Crystal & Symmetry & System & Theory & Result \\
\hline
Al4 As1 B1 Sb4 & Imm2, No. 44 & - & PET-OMAD-S (machine-learned potential) & Voigt–Reuss–Hill shear modulus 30.37 GPa; aggregate Young's modulus Y (VRH) 77.45 GPa; Poisson's ratio νH in the Hill approximation 0.275; HV (empirical estimate) 4.586 GPa; longitudinal wave speed cL in a polycrystal 4.688 km/s; vt (polycrystal) 2.611 km/s \\
Eu2 H6 Zn1 & P-3m1, No. 164 & - & MACE-MPA-0 (machine-learned potential) & Voigt–Reuss–Hill shear modulus 47.50 GPa; aggregate Young's modulus Y (VRH) 110.0 GPa; elastic stiffness c11 119.9 GPa; elastic stiffness c12 30.43 GPa; elastic stiffness c13 19.28 GPa; elastic stiffness c33 105.9 GPa \\
As1 Ga6 N1 P4 & P3m1, No. 156 & - & PET-MAD-S 1.6 (machine-learned potential) & Voigt–Reuss–Hill shear modulus 49.78 GPa; aggregate Young's modulus Y (VRH) 125.1 GPa; elastic stiffness c11 151.5 GPa; elastic stiffness c12 61.01 GPa; elastic stiffness c13 38.57 GPa; elastic stiffness c33 193.3 GPa \\
Cd1 Hf2 Mo1 & P4/mmm, No. 123 & using the Hf2MoIn cell parameters & MACE-MPA-0 (machine-learned potential) & Voigt–Reuss–Hill shear modulus 60.38 GPa; aggregate Young's modulus Y (VRH) 156.7 GPa; elastic stiffness c11 212.7 GPa; elastic stiffness c12 81.72 GPa; elastic stiffness c13 101.1 GPa; elastic stiffness c33 172.3 GPa \\
I1 Li1 O2 & P42/ncm, No. 138 & - & PBEsol+D3 & Voigt–Reuss–Hill shear modulus 24.87 GPa; aggregate Young's modulus Y (VRH) 64.83 GPa; elastic stiffness c11 84.98 GPa; elastic stiffness c12 65.70 GPa; elastic stiffness c13 30.56 GPa \\
Ca1 Mg1 Pd2 Si2 & P-3m1, No. 164 & - & PET-OMAD-S (machine-learned potential) & Voigt–Reuss–Hill shear modulus 46.85 GPa; aggregate Young's modulus Y (VRH) 119.0 GPa; elastic stiffness c11 195.5 GPa; elastic stiffness c12 73.11 GPa; elastic stiffness c13 39.68 GPa; elastic stiffness c33 117.6 GPa \\
C3 Ga2 Zr5 & R-3m, No. 166 & - & PET-MAD-S 1.6 (machine-learned potential) & Voigt–Reuss–Hill shear modulus 98.59 GPa; aggregate Young's modulus Y (VRH) 237.6 GPa; elastic stiffness c11 284.1 GPa; elastic stiffness c12 77.28 GPa; elastic stiffness c13 61.09 GPa; elastic stiffness c33 245.1 GPa \\
Al4 In1 N1 P4 & Imm2, No. 44 & - & DFT (PBEsol) & Voigt–Reuss–Hill shear modulus 46.41 GPa; aggregate Young's modulus Y (VRH) 119.7 GPa; Poisson's ratio νH in the Hill approximation 0.289; HV (empirical estimate) 7.008 GPa; longitudinal wave speed cL in a polycrystal 7.056 km/s \\
In4 Ni1 Pd5 & C2/m, No. 12 & using the NiAu5In4 cell parameters & DFT (r2SCAN) & Voigt–Reuss–Hill shear modulus 25.65 GPa; aggregate Young's modulus Y (VRH) 67.98 GPa; Poisson's ratio νH in the Hill approximation 0.325; longitudinal wave speed cL in a polycrystal 3.402 km/s; vt (polycrystal) 1.732 km/s; Debye temperature derived from elastic moduli 211.5 K \\
Ba2GaAgO4 & P4/mmm & - & SevenNet-0 (machine-learned potential) & Voigt–Reuss–Hill shear modulus 28.48 GPa; aggregate Young's modulus Y (VRH) 75.27 GPa; elastic stiffness c11 115.9 GPa; elastic stiffness c12 52.60 GPa; elastic stiffness c13 44.50 GPa; elastic stiffness c33 117.8 GPa \\
Cd2 Se3 Te3 Zn4 & P3m1, No. 156 & - & PET-OMat-S (machine-learned potential) & Voigt–Reuss–Hill shear modulus 17.52 GPa; aggregate Young's modulus Y (VRH) 46.36 GPa; elastic stiffness c11 70.95 GPa; elastic stiffness c12 30.29 GPa; elastic stiffness c13 27.14 GPa; elastic stiffness c33 83.36 GPa \\
GaAlAsSb & P3m1 & on the lattice of GaAlPSb & PET-OMAD-S (machine-learned potential) & Voigt–Reuss–Hill shear modulus 29.60 GPa; aggregate Young's modulus Y (VRH) 78.12 GPa; elastic stiffness c11 111.8 GPa; elastic stiffness c12 55.00 GPa; elastic stiffness c13 43.56 GPa; elastic stiffness c33 142.5 GPa \\